Compound & System & Theory & Remark & Quadrupole coupling C_Q of ¹⁷O [MHz] \\
\hline
a-InGaZnO4 (cooling rate 3 K/ps) & O atom (bonded to 2 In and 2 Ga; 2.98 Å from the defect) at an O vacancy (charge 0; the missing O was bonded to 1 In, 1 Ga and 2 Zn; nearest metals Zn at 1.4 Å, Zn at 1.7 Å, In at 2.3 Å, Ga at 2.7 Å and Ga at 3.1 Å) & LAK on r2SCAN geometries & such values missed their lab check; a learned potential made the glass; includes a lasting rearrangement of the glass & -4.15 \\